DFT results

rigid-ion Morse (force field) run on Sr3Al2O6 (I4/mmm) finished: C44 = 51.04 GPa, Poisson's ratio (Voigt–Reuss–Hill average) = 0.364, longitudinal sound speed in the polycrystalline material = 5.926 km s⁻¹, polycrystalline transverse sound velocity = 2.739 km s⁻¹, Debye temperature from elastic wave velocities = 390.1 K
r2SCAN run on Cd2SSe (I-42d) finished: C44 = 24.13 GPa, Poisson's ratio (Voigt–Reuss–Hill average) = 0.370, longitudinal sound speed in the polycrystalline material = 3.893 km s⁻¹, polycrystalline transverse sound velocity = 1.770 km s⁻¹, Debye temperature from elastic wave velocities = 197.7 K
PET-OMat-S (machine-learned potential) run on Cs2NbCl4Br2 (I4/mmm) finished: C44 = 4.14 GPa, highest zone-center phonon frequency of the computed cell = 295.8 1/cm, Poisson's ratio (Voigt–Reuss–Hill average) = 0.337, longitudinal sound speed in the polycrystalline material = 1.891 km s⁻¹, polycrystalline transverse sound velocity = 0.938 km s⁻¹, Debye temperature from elastic wave velocities = 95.48 K
PET-MAD-S 1.6 (machine-learned potential) run on Fr4K2ICl5 (P-3m1) finished: C44 = 7.57 GPa, highest zone-center phonon frequency of the computed cell = 154.5 1/cm, formation energy referenced to the P-3m1 phases of Fr2KI3 and Fr2KCl3 = 8.862 meV atom⁻¹, Poisson's ratio (Voigt–Reuss–Hill average) = 0.320, longitudinal sound speed in the polycrystalline material = 2.238 km s⁻¹, polycrystalline transverse sound velocity = 1.151 km s⁻¹
PET-OMat-S (machine-learned potential) run on ZrScSe (P4/nmm) finished: C44 = 40.84 GPa, Poisson's ratio (Voigt–Reuss–Hill average) = 0.298, longitudinal sound speed in the polycrystalline material = 4.757 km s⁻¹, polycrystalline transverse sound velocity = 2.552 km s⁻¹, Debye temperature from elastic wave velocities = 303.1 K
PBEsol run on Ag2LiCl3 (I4/mmm) finished: C44 = 3.60 GPa, Poisson's ratio (Voigt–Reuss–Hill average) = 0.422, longitudinal sound speed in the polycrystalline material = 3.576 km s⁻¹, polycrystalline transverse sound velocity = 1.312 km s⁻¹, Debye temperature from elastic wave velocities = 165.0 K
MACE-MPA-0 (machine-learned potential) run on Fe5B2Ge (I4/mcm) finished: C44 = 117.0 GPa, highest zone-center phonon frequency of the computed cell = 569.3 1/cm, Poisson's ratio (Voigt–Reuss–Hill average) = 0.278, longitudinal sound speed in the polycrystalline material = 6.518 km s⁻¹, polycrystalline transverse sound velocity = 3.616 km s⁻¹, Debye temperature from elastic wave velocities = 555.2 K
PBEsol run on Nb2SrBa3O9 (P-3m1) finished: C44 = 52.24 GPa, Poisson's ratio (Voigt–Reuss–Hill average) = 0.269, longitudinal sound speed in the polycrystalline material = 5.262 km s⁻¹, polycrystalline transverse sound velocity = 2.958 km s⁻¹, Debye temperature from elastic wave velocities = 393.2 K
PET-MAD-S 1.6 (machine-learned potential) run on RhIr3Ca2 (R-3m) finished: C44 = 60.02 GPa, highest zone-center phonon frequency of the computed cell = 239.1 1/cm, Poisson's ratio (Voigt–Reuss–Hill average) = 0.323, longitudinal sound speed in the polycrystalline material = 4.508 km s⁻¹, polycrystalline transverse sound velocity = 2.307 km s⁻¹, Debye temperature from elastic wave velocities = 295.2 K
PET-OMAD-S (machine-learned potential) run on Rh2Ti2Y (I4/mmm) finished: C44 = 29.03 GPa, Poisson's ratio (Voigt–Reuss–Hill average) = 0.393, longitudinal sound speed in the polycrystalline material = 4.859 km s⁻¹, polycrystalline transverse sound velocity = 2.040 km s⁻¹, Debye temperature from elastic wave velocities = 259.8 K
EAM (force field) run on Co4Fe (P-6m2) finished: C44 = 56.09 GPa, Poisson's ratio (Voigt–Reuss–Hill average) = 0.354
PET-OMAD-S (machine-learned potential) run on InCu2Mg (P63/mmc) finished: C44 = 31.75 GPa, Poisson's ratio (Voigt–Reuss–Hill average) = 0.304, longitudinal sound speed in the polycrystalline material = 4.383 km s⁻¹, polycrystalline transverse sound velocity = 2.324 km s⁻¹, Debye temperature from elastic wave velocities = 305.2 K